{"formula": "1T-TaTe2", "sg": "No. 164", "case": "2D form, 1-layer slab", "xc": "r²SCAN+D3(BJ)", "cleavage energy [J/m2]": 0.45}
{"formula": "ZrSnS4", "sg": "No. 11", "case": "2D form, 1-layer slab", "xc": "r²SCAN+D3(BJ)", "cleavage energy [J/m2]": 0.31}
{"formula": "delta-GaSe", "sg": "P63mc", "case": "sheet, 1 layer", "xc": "MACE-MPA-0+D3(BJ) (machine-learned potential)", "cleavage energy [J/m2]": 0.32}
{"formula": "NbS2F2", "sg": "No. 2", "case": "2D form, 1-layer slab", "xc": "r²SCAN+D3(BJ)", "cleavage energy [J/m2]": 0.29}